DFT results

1. RuC4O4 in Ibam: rVV10 computed smallest direct gap 2.110 eV
2. SnGe2S6 in C2/c, #15: evGW0@r2SCAN computed smallest direct gap 3.510 eV
3. Ca2AsPS6 in R3, #146, ε_biax = +1% in the (0001) plane, all other strains zero: HSE12 computed smallest direct gap 3.862 eV
4. BaTiO3 in R-3, #148: vdW-DF-cx computed smallest direct gap 3.614 eV [observed: BaTiO3 (tetragonal, P4mm): smallest direct gap 3.05 eV (single crystal, 298 K, from k^2 extrapolation, optical absorption edge)]
5. SnNb2O6 in C2/c, -1.5% biaxial strain in the (001) plane: HSE computed smallest direct gap 2.571 eV
6. Cs2K2Mg4SbAs3 in I4mm, #107, (001) plane strained biaxially by -1.5%: mBJ computed smallest direct gap 2.180 eV
7. CuAl3P2Se2 in P-4m2, #115: HSE computed smallest direct gap 1.944 eV
8. CuAlTe2 in I-42d, #122: DD-r2SCANH computed smallest direct gap 2.267 eV [observed: band gap 2.06 eV (approximate)]
9. CaPtAs2O8 in C2/m, #12, (001) plane strained biaxially by -1%: HSE computed smallest direct gap 3.575 eV, energy relative to the unstrained cell 1.170 meV/atom, mean in-plane stress, positive in tension -1.406 GPa
10. GaAlSb2 in P2/m, #10: HSE computed smallest direct gap 0.529 eV
11. HfZrS4 in P-3m1, #164, (0001) plane strained biaxially by +0.75%: HSE06+D3(BJ) computed smallest direct gap 2.356 eV
12. rutile GeO2 in P42/mnm, #136: GGA-PBEsol computed smallest direct gap 1.610 eV [observed: band gap 4.68 eV (rutile)]